Within DFT-r2SCAN, monoclinic Ba₈AgAu₄ in C2/m, no. 12 is found to have a zz component of the Ag electric-field-gradient tensor in its principal axis system of -5.15 ×10²¹ V/m² and an EFG asymmetry parameter η at the Ag site of 0.02.
CoMnSe4 in P2/m was studied in r2SCAN+rVV10, where its zz component of the Co electric-field-gradient tensor in its principal axis system equals -1.24 ×10²¹ V/m², its EFG asymmetry parameter η at the Co site equals 0.90, its unsigned quadrupole coupling constant (QCC) of Co equals 12.6 MHz, its highest ν_NQR(Co) equals 2.46 MHz, its zz component of the Mn electric-field-gradient tensor in its principal axis system equals -0.63 ×10²¹ V/m² and its EFG asymmetry parameter η at the Mn site equals 0.80.
Within DFT-r2SCAN, ScRu6P4 in P-6m2 is found to have a zz component of the Sc electric-field-gradient tensor in its principal axis system of -1.28 ×10²¹ V/m², an EFG asymmetry parameter η at the Sc site of 0.00, an unsigned quadrupole coupling constant (QCC) of Sc of 6.80 MHz and a highest ν_NQR(Sc) of 1.46 MHz.
Within r2SCAN+U, monoclinic Ag₂CuZnF₆ in P2₁/c, no. 14 is found to have a zz component of the Zn electric-field-gradient tensor in its principal axis system of -3.66 ×10²¹ V/m², an EFG asymmetry parameter η at the Zn site of 0.13, an unsigned quadrupole coupling constant (QCC) of Zn of 10.8 MHz and a highest ν_NQR(Zn) of 3.23 MHz.
Within DFT-r2SCAN, orthorhombic MgRh₂P in Cmcm, no. 63 is found to have a zz component of the P electric-field-gradient tensor in its principal axis system of -3.78 ×10²¹ V/m² and an EFG asymmetry parameter η at the P site of 0.72.
Within r2SCAN+rVV10, orthorhombic La₂C in Cmce, no. 64 is found to have a zz component of the La electric-field-gradient tensor in its principal axis system of -11.5 ×10²¹ V/m², an EFG asymmetry parameter η at the La site of 0.36, an unsigned quadrupole coupling constant (QCC) of La of 57.1 MHz, a highest ν_NQR(La) of 12.1 MHz, a zz component of the C electric-field-gradient tensor in its principal axis system of 0.24 ×10²¹ V/m² and an EFG asymmetry parameter η at the C site of 0.45.
Within DFT-r2SCAN, orthorhombic Mg(OH)F in Pnma, no. 62 is found to have a zz component of the F electric-field-gradient tensor in its principal axis system of -3.42 ×10²¹ V/m² and an EFG asymmetry parameter η at the F site of 0.19.
Within r2SCAN+rVV10, orthorhombic K₂CuBr₃ in Pnma, no. 62 is found to have a zz component of the Cu electric-field-gradient tensor in its principal axis system of -1.66 ×10²¹ V/m², an EFG asymmetry parameter η at the Cu site of 0.63, an unsigned quadrupole coupling constant (QCC) of Cu of 8.83 MHz and a highest ν_NQR(Cu) of 4.70 MHz.
RaPu(PO4)2 in C2/c was studied in r2SCAN+U, where its zz component of the Ra electric-field-gradient tensor in its principal axis system equals -16.9 ×10²¹ V/m², its EFG asymmetry parameter η at the Ra site equals 0.76, its zz component of the P electric-field-gradient tensor in its principal axis system equals -0.70 ×10²¹ V/m² and its EFG asymmetry parameter η at the P site equals 0.89.
Within DFT-r2SCAN, orthorhombic LaYNiIr in Amm2, no. 38 is found to have a zz component of the La electric-field-gradient tensor in its principal axis system of -3.18 ×10²¹ V/m², an EFG asymmetry parameter η at the La site of 0.73, an unsigned quadrupole coupling constant (QCC) of La of 15.8 MHz, a highest ν_NQR(La) of 3.20 MHz, a zz component of the Y electric-field-gradient tensor in its principal axis system of 4.86 ×10²¹ V/m² and an EFG asymmetry parameter η at the Y site of 0.86.
orthorhombic Nb₄SiC₂ in Cmcm, no. 63 was studied in DFT-r2SCAN, where its zz component of the Si electric-field-gradient tensor in its principal axis system equals 1.30 ×10²¹ V/m², its EFG asymmetry parameter η at the Si site equals 0.61, its zz component of the C electric-field-gradient tensor in its principal axis system equals -0.83 ×10²¹ V/m² and its EFG asymmetry parameter η at the C site equals 0.09.
Within DFT-r2SCAN, tetragonal NiRu₄Ga₅ in P4/mmm, no. 123 is found to have a zz component of the Ni electric-field-gradient tensor in its principal axis system of -3.93 ×10²¹ V/m², an EFG asymmetry parameter η at the Ni site of 0.00, an unsigned quadrupole coupling constant (QCC) of Ni of 15.4 MHz and a highest ν_NQR(Ni) of 7.71 MHz.
Within DFT-r2SCAN, monoclinic ordered AgGa₂.₅Al₂.₅ in C2/m, no. 12 is found to have a zz component of the Ag electric-field-gradient tensor in its principal axis system of 2.19 ×10²¹ V/m² and an EFG asymmetry parameter η at the Ag site of 0.82.
Within DFT-r2SCAN, rhombohedral RbSbF₆ in R3̄, no. 148 is found to have a zz component of the Rb electric-field-gradient tensor in its principal axis system of 3.01 ×10²¹ V/m², an EFG asymmetry parameter η at the Rb site of 0.00, an unsigned quadrupole coupling constant (QCC) of Rb of 9.72 MHz, a highest ν_NQR(Rb) of 4.86 MHz, a zz component of the Sb electric-field-gradient tensor in its principal axis system of -1.79 ×10²¹ V/m² and an EFG asymmetry parameter η at the Sb site of 0.00.
PtIn6Ge2O9 in Fm-3m was studied in DFT-r2SCAN, where its zz component of the Pt electric-field-gradient tensor in its principal axis system equals 0.00 ×10²¹ V/m², its zz component of the In electric-field-gradient tensor in its principal axis system equals -17.9 ×10²¹ V/m², its EFG asymmetry parameter η at the In site equals 0.00, its unsigned quadrupole coupling constant (QCC) of In equals 335 MHz, its highest ν_NQR(In) equals 55.8 MHz and its zz component of the Ge electric-field-gradient tensor in its principal axis system equals 0.00 ×10²¹ V/m².
monoclinic BaCa₂Ge₂ in P2₁/m, no. 11 was studied in DFT-r2SCAN, where its zz component of the Ba electric-field-gradient tensor in its principal axis system equals 6.41 ×10²¹ V/m², its EFG asymmetry parameter η at the Ba site equals 0.01, its unsigned quadrupole coupling constant (QCC) of Ba equals 36.6 MHz and its highest ν_NQR(Ba) equals 18.3 MHz.
tetragonal SrMg₄Sn₃ in P4/mmm, no. 123 was studied in DFT-r2SCAN, where its zz component of the Sr electric-field-gradient tensor in its principal axis system equals 1.75 ×10²¹ V/m², its EFG asymmetry parameter η at the Sr site equals 0.00, its unsigned quadrupole coupling constant (QCC) of Sr equals 12.9 MHz, its highest ν_NQR(Sr) equals 2.15 MHz, its zz component of the Mg electric-field-gradient tensor in its principal axis system equals 0.18 ×10²¹ V/m² and its EFG asymmetry parameter η at the Mg site equals 0.04.
Within DFT-r2SCAN, tetragonal La₂Rh₃InGe₄ in P4̄m2, no. 115 is found to have a zz component of the La electric-field-gradient tensor in its principal axis system of 4.51 ×10²¹ V/m², an EFG asymmetry parameter η at the La site of 0.67, an unsigned quadrupole coupling constant (QCC) of La of 22.5 MHz, a highest ν_NQR(La) of 4.59 MHz, a zz component of the In electric-field-gradient tensor in its principal axis system of -4.18 ×10²¹ V/m² and an EFG asymmetry parameter η at the In site of 0.00.
Within r2SCAN+rVV10, monoclinic AlNSCl₃ in P2₁/c, no. 14 is found to have a zz component of the Al electric-field-gradient tensor in its principal axis system of 1.91 ×10²¹ V/m², an EFG asymmetry parameter η at the Al site of 0.65, an unsigned quadrupole coupling constant (QCC) of Al of 6.75 MHz, a highest ν_NQR(Al) of 1.89 MHz, a zz component of the N electric-field-gradient tensor in its principal axis system of 5.44 ×10²¹ V/m² and an EFG asymmetry parameter η at the N site of 0.11.
monoclinic MgAl(HPO₄)(PO₄)·2H₂O in P2₁, no. 4 was studied in DFT-r2SCAN, where its zz component of the Mg electric-field-gradient tensor in its principal axis system equals -0.99 ×10²¹ V/m², its EFG asymmetry parameter η at the Mg site equals 0.83, its unsigned quadrupole coupling constant (QCC) of Mg equals 4.78 MHz, its highest ν_NQR(Mg) equals 1.30 MHz, its zz component of the Al electric-field-gradient tensor in its principal axis system equals 0.83 ×10²¹ V/m² and its EFG asymmetry parameter η at the Al site equals 0.86.
Within DFT-r2SCAN, Sc3HfZr2 in Pmmn is found to have a zz component of the Hf electric-field-gradient tensor in its principal axis system of -8.06 ×10²¹ V/m², an EFG asymmetry parameter η at the Hf site of 0.57, an unsigned quadrupole coupling constant (QCC) of Hf of 657 MHz, a highest ν_NQR(Hf) of 136 MHz, a zz component of the Zr electric-field-gradient tensor in its principal axis system of -3.73 ×10²¹ V/m² and an EFG asymmetry parameter η at the Zr site of 0.66.
Within DFT-r2SCAN, cubic K₂HfTeO₆ in Fm3̄m, no. 225 is found to have a zz component of the K electric-field-gradient tensor in its principal axis system of 0.00 ×10²¹ V/m², a zz component of the Hf electric-field-gradient tensor in its principal axis system of 0.00 ×10²¹ V/m², a zz component of the Te electric-field-gradient tensor in its principal axis system of 0.00 ×10²¹ V/m², a zz component of the O electric-field-gradient tensor in its principal axis system of 12.1 ×10²¹ V/m², an EFG asymmetry parameter η at the O site of 0.00 and an unsigned quadrupole coupling constant (QCC) of O of 7.50 MHz.
Within DFT-r2SCAN, tetragonal Ti₂VAuN in P4/mmm, no. 123 is found to have a zz component of the Ti electric-field-gradient tensor in its principal axis system of -7.27 ×10²¹ V/m², an EFG asymmetry parameter η at the Ti site of 0.07, an unsigned quadrupole coupling constant (QCC) of Ti of 43.4 MHz, a highest ν_NQR(Ti) of 9.29 MHz, a zz component of the V electric-field-gradient tensor in its principal axis system of -7.16 ×10²¹ V/m² and an EFG asymmetry parameter η at the V site of 0.00.
Within DFT-r2SCAN, tetragonal La₂TiPd₉ in P4/mmm, no. 123 is found to have a zz component of the La electric-field-gradient tensor in its principal axis system of -0.82 ×10²¹ V/m², an EFG asymmetry parameter η at the La site of 0.00, an unsigned quadrupole coupling constant (QCC) of La of 4.10 MHz, a highest ν_NQR(La) of 0.879 MHz, a zz component of the Ti electric-field-gradient tensor in its principal axis system of -0.93 ×10²¹ V/m² and an EFG asymmetry parameter η at the Ti site of 0.00.
Within DFT-r2SCAN, orthorhombic SrAuGa₂Ge in Imm2, no. 44 is found to have a zz component of the Sr electric-field-gradient tensor in its principal axis system of 3.10 ×10²¹ V/m², an EFG asymmetry parameter η at the Sr site of 0.01, an unsigned quadrupole coupling constant (QCC) of Sr of 22.8 MHz, a highest ν_NQR(Sr) of 3.81 MHz, a zz component of the Ge electric-field-gradient tensor in its principal axis system of -7.37 ×10²¹ V/m² and an EFG asymmetry parameter η at the Ge site of 0.14.
Within r2SCAN+rVV10, monoclinic Ni₄Co₂PdSe₁₂ in C2/m, no. 12 is found to have a zz component of the Co electric-field-gradient tensor in its principal axis system of 3.50 ×10²¹ V/m², an EFG asymmetry parameter η at the Co site of 0.68, an unsigned quadrupole coupling constant (QCC) of Co of 35.5 MHz and a highest ν_NQR(Co) of 7.23 MHz.
Within DFT-r2SCAN, Zr6ZnN in P-1 is found to have a zz component of the Zn electric-field-gradient tensor in its principal axis system of 2.43 ×10²¹ V/m², an EFG asymmetry parameter η at the Zn site of 0.24, an unsigned quadrupole coupling constant (QCC) of Zn of 7.16 MHz, a highest ν_NQR(Zn) of 2.13 MHz, a zz component of the N electric-field-gradient tensor in its principal axis system of 1.30 ×10²¹ V/m² and an EFG asymmetry parameter η at the N site of 0.87.
rhombohedral Na₃Y₃NpSe₈ in R3̄m, no. 166 was studied in r2SCAN+rVV10, where its zz component of the Na electric-field-gradient tensor in its principal axis system equals -0.083 ×10²¹ V/m², its EFG asymmetry parameter η at the Na site equals 0.08, its unsigned quadrupole coupling constant (QCC) of Na equals 0.209 MHz, its highest ν_NQR(Na) equals 0.105 MHz, its zz component of the Y electric-field-gradient tensor in its principal axis system equals 1.04 ×10²¹ V/m² and its EFG asymmetry parameter η at the Y site equals 0.64.
Within r2SCAN+U, triclinic Li₄FeVTe₂O₁₂ in P1, no. 1 is found to have a zz component of the Fe electric-field-gradient tensor in its principal axis system of 3.09 ×10²¹ V/m², an EFG asymmetry parameter η at the Fe site of 0.06, a zz component of the V electric-field-gradient tensor in its principal axis system of -2.53 ×10²¹ V/m², an EFG asymmetry parameter η at the V site of 0.42, an unsigned quadrupole coupling constant (QCC) of V of 3.18 MHz and a highest ν_NQR(V) of 0.668 MHz.
rhombohedral La₂PSe in R3̄m, no. 166 was studied in r2SCAN+rVV10, where its zz component of the Se electric-field-gradient tensor in its principal axis system equals -0.69 ×10²¹ V/m² and its EFG asymmetry parameter η at the Se site equals 0.00.
tetragonal La₂Ni₂In in P4/mbm, no. 127 was studied in DFT-r2SCAN, where its zz component of the La electric-field-gradient tensor in its principal axis system equals -3.40 ×10²¹ V/m², its EFG asymmetry parameter η at the La site equals 0.75, its unsigned quadrupole coupling constant (QCC) of La equals 16.9 MHz, its highest ν_NQR(La) equals 3.41 MHz, its zz component of the Ni electric-field-gradient tensor in its principal axis system equals 6.07 ×10²¹ V/m² and its EFG asymmetry parameter η at the Ni site equals 0.05.
Tl4PbBr6 in R-3c was studied in r2SCAN+rVV10, where its zz component of the Pb electric-field-gradient tensor in its principal axis system equals -0.95 ×10²¹ V/m², its EFG asymmetry parameter η at the Pb site equals 0.00, its zz component of the Br electric-field-gradient tensor in its principal axis system equals 8.10 ×10²¹ V/m², its EFG asymmetry parameter η at the Br site equals 0.49, its unsigned quadrupole coupling constant (QCC) of Br equals 60.5 MHz and its highest ν_NQR(Br) equals 31.4 MHz.